Computed values

cubic C (carbon) in Fd-3m, S_C-Mg_C, charge -1, spin 1/2, about Cs symmetry, nucleus: S with 3 C at 1.71 to 1.84 Å and 1 Mg at 2.12 Å, part of the defect and with the most spin
functional: r2SCAN on HSE06 geometries
remark: this charge is never the stable one; probably depends on the cell's size; the sign means little, as η is near 1
quadrupole coupling eQVzz/h of ³³S: -22.5 MHz

low quartz (silicon dioxide), S_O-Ga_Si, charge +2, spin 1/2, about C1 symmetry, nucleus: S with 1 O at 1.58 Å and 1 Si at 2.35 Å, part of the defect and with the most spin
functional: HSE06
remark: the sign means little, as η is near 1
quadrupole coupling eQVzz/h of ³³S: -36.0 MHz
field-gradient asymmetry η: 0.96